DFT results

[r2SCAN+rVV10] NbMoS₂Se₂ in P3m1, V_Se⁰ center (next to 3 Nb), 24 atoms per supercell (remark: doubtful): D(E) averaged from about 0.4 eV below to about 0.4 eV above EF = 0.213 states/eV per atom
[PET-OMAD-S (machine-learned potential)] Ni₃Al₅ in P4/mmm, V_Ni⁰ center (site 3 of 3), 32-atom host supercell, Al-rich regime: formation enthalpy = 0.00 eV
[MACE-MPA-0+D3(BJ) (machine-learned potential)] zinc-blende ZnO, (110) slab, 9.7-Å-thick slab: surface energy γ = 1.26 J/m^2
[PBE+D3(BJ)] WTaS2Se2 in P-6m2, neutral Li interstitial, 24-atom cell: greatest distance moved by any host atom = 0.082 Å
[MACE-MPA-0 (machine-learned potential)] ZnSiN₂ in R3̄m: elastic constant C11 = 422.2 GPa, elastic constant C12 = 116.6 GPa, elastic constant C13 = 46.56 GPa, elastic constant C33 = 324.6 GPa, elastic constant C44 = -13.49 GPa
[PBE+D3(BJ)] LiTi₃S₆ in P3̄m1, Cl_S center (site 2 of 3), 1/18 substitution: lattice parameter a = 3.368 Å, length of lattice vector c = 17.27 Å, average bond length at the dopant site (3 nearest neighbors) = 2.544 Å, atomic volume change ΔΩ/Ω0 = 0.980 %
[DFT-PBEsol] Rb₂PdAgF₆ in I4/mmm, V_Rb⁰ center, 30 atoms per supercell: D(E) averaged from about 0.4 eV below to about 0.4 eV above EF = 0.242 states/eV per atom
[DFT (LDA)] BSbO₄ in I4₁/amd, (110) slab, 6.7-Å-thick slab: VBM depth below vacuum = 8.35 eV
[DFT-PBE] tetragonal ZrO₂, (100) slab, 16.3-Å-thick slab: surface energy γ = 1.09 J/m^2 [experiment: ZrO2 (tetragonal, P42/nmc): mean surface energy 0.9 J/m² (nanostructure, surface enthalpy, nanocrystalline samples, area from XRD crystallite size, oxide melt solution calorimetry)]
[vdW-DF-C09] ordered In₀.₂₅Ga₀.₇₅P in R3m, Cd_Ga center (site 3 of 3), biaxially strained by +3% in the (0001) plane ({111} in cubic notation), substituted fraction 1/12: computed widest band gap in the vicinity of the Fermi level = 0.639 eV, computed energy of the lowest unoccupied state relative to the highest occupied state = 0.000 eV
[DFT-r2SCAN] Mg₂Bi₃SbO₁₂ in Cmm2: average bond length from Sb to its 6 closest atoms = 1.998 Å
[vdW-DF-cx] TaWS₄ in Cm, two-dimensional structure, 2-layer: D(E) averaged from about 0.2 eV below to about 0.2 eV above EF = 0.304 states/eV per atom
[PW91] orthorhombic ZnAs, (010) slab, 11.0-Å-thick slab (remark: doubtful: it includes the strain energy of another functional's geometry): surface energy γ = 0.47 J/m^2
[SevenNet-0 (machine-learned potential)] Y₂Sc₃N₅ in Immm, C_N center (next to 4 Sc and 2 Y), 1/15 substitution: substitutional energy = 3.18 eV
[rVV10] Pb₅SnO₆ in Pm, two-dimensional structure, 2-layer: energy of cleavage = 0.50 J/m^2
[DFT-PBEsol] FeCoB₂ in Pmn2₁, (100) slab, 7.5-Å-thick slab: work function = 5.15 eV